Within r2SCAN+rVV10, the (001) surface of LaIr2Si2 (I4/mmm) is found to have a γ_surf of 1.65 J m⁻². Within r2SCAN+rVV10, Tl3AsSe3 (01-12) (#160) is found to have a γ_surf of 0.25 J m⁻². Within r²SCAN, TiVC2 (I41/amd) is found to have a formation enthalpy of -0.76 eV/atom. As measured, MgO (Fm-3m) has a mean surface energy of 1 J/m² (298 K, in vacuum). Within r²SCAN, MgO (21-30) (#194) is found to have a γ_surf of 1.86 J m⁻². Ni3Y4Ge (#25) was studied in r²SCAN, where its compression modulus equals 80 GPa. Mg11Al2O2(NH)2(CN2)9Cl2 (#164) was studied in HSE06, where its computed Eg^dir equals 0.98 eV. Within r²SCAN, TiCdYO4F (#62) is found to have a magnetization M of 0.00 μ_B/atom. Within r²SCAN, NiBe3 (Immm) is found to have a magnetization M of 0.00 μ_B/atom. Bi3YO6 (#13) (element: O, temperature: 1200, vacancies: 2) was studied in PET-MAD corrected by r2SCAN+U, by classical dynamics, where its log10 O self-diffusivity (or upper limit) in MD simulations with a DFT-corrected force field at T = 1200 K and 2% O-site vacancy concentration equals -5.17 cm²/s, its log O-ion conductivity (or upper bound) at 1200 K with 2% O vacancies equals 0.21 log₁₀ of S/cm and its Arrhenius activation energy of oxygen diffusivity with 2% of oxygen sites unoccupied from MD simulations using a DFT-corrected machine-learning potential equals 0.42 eV. Sb3AsTe2 (#156) was studied in r2SCAN+D4, where its formation enthalpy equals -0.06 eV/atom. Fe2AlB2 (Pbam) was studied in r²SCAN, where its crystallographic density Dx equals 5.99 g/cc, its energy above the convex hull of competing phases equals -62 meV/atom, its E_coh equals 5.38 eV/atom and its D(EF) equals 0.11 per eV per atom. MgRu2OsGeSi3 (P-1) was studied in r²SCAN, where its average volume per atom equals 14.5 Å³/atom. Ba2ZnNiO5 (P-6m2) was studied in r2SCAN+U, where its crystallographic density Dx equals 5.82 g/cc and its energy above the convex hull of competing phases equals 96 meV/atom. MgKB3O6 (#20) was studied in r²SCAN, where its computed Eg^dir equals 4.49 eV. Within HSE06, HgNa6Te3 (#139) is found to have a computed Eg^dir of 1.72 eV. SnGa2Sr3Ge3O14 (#150) was studied in r²SCAN, where its magnetization M equals 0.00 μ_B/atom.